First-principles data

## Zn$_{3}$Ni$_{13}$O$_{16}$ (space group #223)
r2SCAN+U results
V/N: 9 Å³/atom

## GeSb (space group C2/m)
r2SCAN+rVV10 results
magnetic moment: 0.0 Bohr magnetons per atom

## Sr$_{3}$PbO$_{4}$ (space group #217)
hybrid DFT (HSE06) results
computed E$_{g}$: 2.5 eV

## V$_{3}$Be$_{7}$Si$_{2}$ (space group #160)
DFT (r2SCAN) results
G: 153 GPa
Young's modulus E: 351 GPa

## LiBeP (space group #129)
ensemble Monte Carlo (on r2SCAN's valleys corrected by HSE06) results
electron drift velocity reduction from E$_{peak}$ to 2E_peak: 26 %
electron peak velocity v$_{peak}$: 1.74 10⁷ cm/s
electric field to reach 90% of the maximum electron drift velocity: 84 kV/cm
electron drift mobility in the field direction from Monte Carlo simulation: 400 cm²/(V s)
field E$_{p}$ at the maximum of the electron velocity-field characteristic: 120 kV/cm
average electron energy at 100 kV/cm: 0.120 eV

## Tl$_{2}$HfF$_{6}$ (space group #164)
r2SCAN+rVV10 results
mass density: 7.80 g/cm³
E$_{coh}$: 5.04 eV/atom

## Mn$_{2}$AlHfSiN$_{5}$ (space group #4)
DFT (r2SCAN) results
maximum on-site magnetic moment: 3.84 μB
μ_0M_s: 0.00 T
ferromagnetic stabilization energy relative to the lowest competing magnetic order: -185 meV per magnetic atom

## CdSnP$_{2}$ (space group #115)
r2SCAN+rVV10 results
mass density: 4.84 g/cm³
decomposition energy ΔE$_{d}$ (compound minus competing phases): 23 meV/atom
E$_{coh}$: 3.11 eV/atom
measured: CdSnP2 (chalcopyrite, I-42d): density 4.86 g/cm³ (from lattice constants)